Computed values

formula, system, theory, remark, result
"SiO2(101) (α-cristobalite, 4.9 single silanols/nm²)", "band of the Si-O stretch of OH bonded to Hf and Si (one mode per cell) at the reacting site after the step O-HfI3* + H2O → O-HfI2(OH)* + HI (earlier: HfI4 binds at O-H and loses I as HI), cell area 1.6 nm²", r2SCAN+rVV10, "such values missed their lab check in r2SCAN+rVV10; the product may have lower forms; less sure, as it couples to atoms that were held", harmonic wavenumber 820 cm-1; harmonic wavenumber with D in place of H 802 cm-1
ferroelectric orthorhombic hafnia, "Ti_{Hf}-H_{i} pair, charge 0, C1 symmetry, local vibrational mode: the 3rd highest of 3, a bend or wag of H across its bond to O", r2SCAN, may lie within the host's longitudinal optical band, harmonic wavenumber 795 cm-1
amorphous Si3N4 slab bearing 4.3 NH2 and 4.3 NH per square nanometer of surface, "band of the rock of NH2 bonded to Si (the lower in wavenumber of 2 such; one mode per cell) at the reacting site after the step N-H* + HfCl4 → N-HfCl3* + HCl, cell area 1.2 nm²", PBEsol, "such values missed their lab check in r2SCAN+rVV10; one small patch, and a learned potential made the glass; the product may have lower forms", harmonic wavenumber 850 cm-1
amorphous InGaZnO4 with 6.9 OH per nm², "band of the O-H stretch of hydrogen-bonded OH bonded to two Zn (one mode per cell) at the reacting site after the step O-H* + Si(OEt)4 → O-Si(OEt)3* + EtOH, 1.2 nm² cell", rev-vdW-DF2, "such values missed their lab check in r2SCAN+rVV10; one small patch, and a learned potential made the glass; the product may have lower forms", harmonic wavenumber 3411 cm-1
otherwise H-covered Si(001)-2×1 with a top layer of Ge, "band of the twist of SiH2 bonded to two Ge (one mode per cell) at the reacting site before the step SiH2* → Si* + H2(g) (bridging the two atoms of one dimer (Ge and Ge)), cell area 2.4 nm²", r2SCAN+rVV10, -, harmonic wavenumber 574 cm-1; harmonic wavenumber with D in place of H 410 cm-1
"O/Ru(0001) at θ = 1/4 ML, hcp hollow sites, (2×2)", "band of the bend of CH bonded to two C and Pt (mixed with the C-C stretch of CH bonded to two C and Pt; rock of CH3 bonded to C; the 4th highest in wavenumber of 7 such; one mode per cell) at the reacting site after the step Pt(MeCp)Me3 → Pt(MeCp)Me2* + Me*, cell area 1.0 nm²", r2SCAN+rVV10, such values missed their lab check in r2SCAN+rVV10; the product may have lower forms, harmonic wavenumber 1009 cm-1